Simulation summary

## cubic Ti3Sn (Pm-3m)
r²SCAN results
N(E) within ~0.2 eV of E_F: 1.216 states/eV per atom

## tetragonal Ag2Au (I4/mmm), +3% biaxial strain in the (001) plane
PBEsol results
N(E) within ~0.2 eV of E_F: 0.268 states/eV per atom
mean Fermi velocity ⟨v_F⟩: 12.04 10⁵ m/s
average in-plane normal stress (+ tensile, − compressive): 1.780 GPa